{"compound": "SrGeF₆ (strontium hexafluorogermanate)", "space_group": "No. 166", "method": "r²SCAN", "lattice constant a [Å]": 7.099, "lattice constant c [Å]": 6.825, "density [g/cm³]": 4.587, "mean distance to the nearest neighbour [Å]": 1.912}
{"compound": "Ba2CoAu", "space_group": "R3m", "method": "PET-OMat-S (machine-learned potential)", "elastic constant C11 [GPa]": 42.22, "elastic constant C12 [GPa]": 19.80, "elastic constant C13 [GPa]": -0.01, "elastic constant C33 [GPa]": -0.40, "elastic constant C44 [GPa]": -0.15}